calcium lanthanum selenide (Ca$_2$LaSe$_3$) in #164, S substitutional on Se (next to 3 Ca and 3 La), substitution level 1/12 by AM05 → density of states within about 0.4 eV of the Fermi level 0.292 states/eV per atom
TaW8 in I4/mmm, neutral Ta-on-W antisite (next to 8 W), 27-atom cell by optPBE-vdW (remark: doubtful) → density of states within about 0.4 eV of the Fermi level 0.446 states/eV per atom
Sr2RuGa6 in P-3 by mBEEF → density of states within about 0.4 eV of the Fermi level 0.430 states/eV per atom
intermetallic Ru$_5$Co$_2$ in #166, Ni substitutional on Ru (site 3 of 3), doped with 20% nickel by LDA → density of states within about 0.4 eV of the Fermi level 1.339 states/eV per atom, spin polarisation near the Fermi level -11.40 %, net spin moment of the cell 2.315 μB, largest spin moment on one atom 1.338 μB
VPd4Cu3 in Pmma, neutral V-on-Pd antisite (site 1 of 2), 32-atom cell by r²SCAN → density of states within about 0.4 eV of the Fermi level 0.649 states/eV per atom, spin polarisation near the Fermi level 34.18 %, net spin moment of the cell 10.04 μB, largest spin moment on one atom 2.033 μB
intermetallic Ta$_3$W$_2$Mo in #65 by PBEsol → density of states within about 0.4 eV of the Fermi level 0.711 states/eV per atom
intermetallic Sr$_2$Pt$_3$Zn$_4$In in #21 by BEEF-vdW → density of states within about 0.4 eV of the Fermi level 0.395 states/eV per atom
tantalum tungsten nitride (TaW$_3$N$_4$) in #25 by r²SCAN → density of states within about 0.4 eV of the Fermi level 0.433 states/eV per atom
TaWSe$_3$Te in #156, Sb substitutional on Ta (next to 3 Se and 3 Te), substitution level 1/8 by r²SCAN+rVV10 (remark: doubtful: the cells may differ in a second way, such as a distortion that only some of them made, so their differences needn't come from the stated change) → density of states within about 0.4 eV of the Fermi level 0.314 states/eV per atom
intermetallic TaWRu$_6$ in #123 by r²SCAN → density of states within about 0.4 eV of the Fermi level 0.976 states/eV per atom
hafnium niobium aluminum carbide (Hf$_4$Nb$_2$Al$_3$C$_3$) in #15, neutral vacant Hf site (site 1 of 2), 24 atoms per supercell by PBEsol → density of states within about 0.4 eV of the Fermi level 0.447 states/eV per atom
NiZn5 in Amm2 by mBEEF → density of states within about 0.4 eV of the Fermi level 0.301 states/eV per atom
magnesium bismuth nitride (Mg$_2$BiN) in #166 by SOGGA11 → density of states within about 0.4 eV of the Fermi level 0.127 states/eV per atom
uranium antimonide (USb$_2$) in #129, Si substitutional on Sb (5-fold site), substitution level 1/16 by PBEsol → density of states within about 0.4 eV of the Fermi level 2.165 states/eV per atom, spin polarisation near the Fermi level 3.05 %, net spin moment of the cell 0.529 μB, largest spin moment on one atom 1.761 μB
Ta4WTe10 in Cm, neutral Ta vacancy (site 4 of 4), 45-atom cell by optB86b-vdW → density of states within about 0.4 eV of the Fermi level 0.645 states/eV per atom
intermetallic MgLa$_2$Sn$_8$ in #65, Ge substitutional on Sn (site 2 of 3), substitution level 1/24 by r²SCAN (remark: doubtful: this method may have relaxed the cell to another structure than the given one) → density of states within about 0.4 eV of the Fermi level 0.497 states/eV per atom
Pd in Fm-3m, Nb substituting for Pd, 1 in 27 by r²SCAN → density of states within about 0.4 eV of the Fermi level 1.374 states/eV per atom
Ca2Pt3AuGe4 in P-4m2 by r²SCAN → density of states within about 0.4 eV of the Fermi level 0.395 states/eV per atom
Sc$_4$AgAuHgAl in #12 by LDA → density of states within about 0.4 eV of the Fermi level 0.878 states/eV per atom
intermetallic HfAuCu$_4$ in #216, neutral vacant Au site, 24 atoms per supercell by HSE06 → density of states within about 0.4 eV of the Fermi level 0.366 states/eV per atom
chromium vanadium tungsten nitride (CrV$_2$WN$_4$) in #187, neutral vacant vanadium site, 32 atoms per supercell by r²SCAN (remark: doubtful) → density of states within about 0.4 eV of the Fermi level 0.315 states/eV per atom, net spin moment of the cell 0.039 μB, largest spin moment on one atom 1.880 μB
Y3PdZn3Ge2 in P31m, neutral Zn-on-Ge antisite, 54-atom cell by HSE06 → density of states within about 0.4 eV of the Fermi level 0.330 states/eV per atom
ordered In$_{0.75}$Al$_{0.25}$As in #166, neutral Al-on-In antisite (site 1 of 2), 32 atoms per supercell by rSCAN → density of states within about 0.4 eV of the Fermi level 0.442 states/eV per atom
iron tin bismuth oxide (Fe$_2$SnBiO$_6$) in #146 by r²SCAN (remark: not the ground state; doubtful: the run may have ended in a false, metastable or unconverged electronic or spin state) → density of states within about 0.4 eV of the Fermi level 0.381 states/eV per atom